Calculated properties

compound	system	functional	remark	d(C–H) at the transition state for the bond being cleaved [Å]	ν‡ (magnitude of the imaginary frequency, fixed slab) [1/cm]	total net Bader charge of the adsorbed species in the TS geometry [e]	change in forward activation energy on including zero-point energy [eV]
reaction Cu(cod)* → Cu(cyclo[CH2CH2CHCHCH2CHCHCH])* + H* on Al/Cu-terminated θ-CuAl2(101)	cod: 1,5-cyclooctadiene	rev-vdW-DF2	-	1.66	431	-1.22	-0.20
reaction Ru(C6H6)(tmm)* → Ru(cyclo[CCHCHCHCHCH])(tmm)* + H* on Ru(0001) precovered with 3.1 tmm per nm²	1.59 nm² cell, tmm: trimethylenemethane	rev-vdW-DF2	the barrier may be too high, as the path starts above the reactants' lowest state	1.57	823	-0.26	-0.17
surface reaction CH₃CHCH₂(ads) → CH₂CHCH₂(ads) + H(ads) on Al/Co-terminated CoAl(110) initially covered with AlCl at 6.6 per nm²	0.91 nm² of surface per periodic cell	rev-vdW-DF2	the layer rearranges into a higher form than its reference, and a lower one may exist	1.49	837	-0.69	-0.09
the reaction CH3CH2CHC* → CH3CHCHC* + H* on Mo/Si-terminated tetragonal MoSi2(110)	-	rev-vdW-DF2	-	1.59	764	-1.85	-0.13
reaction cyclo[CH2CH2CHCHCH]* → CpH* + H* on Si-terminated ZrSi2(021) (axes c < a < b)	-	rev-vdW-DF2	-	1.76	624	-0.80	-0.19
the reaction cyclo[CH2CH2CH2CH2CH2CH2]* → cyclo[CH2CH2CH2CH2CH2CH]* + H* on Si-terminated C49-TiSi2(021) (axes a < c < b)	-	rev-vdW-DF2	-	1.75	1026	-0.42	-0.18
the reaction Rh(CH2CHCH2)3* → Rh(CH2CHCH2)2(CH2CHCH)* + H* on Rh(111) precovered with 7.6 CO per nm²	1.57 nm² cell	rev-vdW-DF2	-	1.62	790	0.66	-0.18
elementary step CH₃C(CH₂)OH* → CH₃C(CH)OH* + H* on the Al/Cu-terminated η2-CuAl(001) surface, with cell axes ordered b < c < a	-	rev-vdW-DF2	-	1.42	913	-1.12	-0.17
reaction Pt(CH3)3(Cp)* → Pt(cyclo[CCHCHCHCH])(CH3)3* + H* on Si-terminated PtSi(011) (axes b < a < c) precovered with 3.8 N(CH3)2 per nm²	1.58 nm² of surface per periodic cell	rev-vdW-DF2	-	1.52	1291	-0.58	-0.18
CH₃CHCH* dissociation to CH₃CCH* and H* on NiSi(010) with mixed Ni/Si termination (indexed with b < a < c)	-	rev-vdW-DF2	-	1.54	1015	-1.58	-0.15
reaction Ru(C6H6)(chd)* → Ru(cyclo[CH2CHCHCHCHCH])(C6H6)* + H* on Al-terminated RuAl(100) precovered with 1.9 CH3CH(CH2)CH3 per nm²	1.61 nm² cell, chd: 1,3-cyclohexadiene	rev-vdW-DF2	-	1.59	1300	-0.69	-0.12
reaction Co(iPr-dad)2* → Co(CH3CH(CH3)NCHCNCH(CH3)CH3)(iPr-dad)* + H* on Co/Si-terminated CoSi(100) precovered with 14.1 Si per nm²	1.56 nm² cell, iPr-dad: 1,4-diisopropyl-1,4-diazabutadiene	rev-vdW-DF2	the surface itself rearranges	1.61	709	-0.71	-0.16